{"formula": "α-Al2O3", "case": "V_Al-C_Al, charge -1, spin 1/2, about C1 symmetry, nucleus: Al with 6 O at 1.83 to 1.98 Å, 1.93 Å from the atom with the most spin", "xc": "DD-PBE0 on HSE06 geometries", "quadrupole coupling eQVzz/h of ²⁷Al [MHz]": 7.19, "net spin on the atom (in its Voronoi cell) [electrons]": -0.005}
{"formula": "wurtzite AlN", "case": "P_N defect, charge +3, spin 1/2, about C1 symmetry, nucleus: Al with 4 N at 1.87 to 1.91 Å, 4.98 Å from the atom with the most spin", "xc": "DD-PBE0 on HSE06 geometries", "remark": "a lower, rearranged state exists; the sign means little, as η is near 1", "quadrupole coupling eQVzz/h of ²⁷Al [MHz]": 3.41}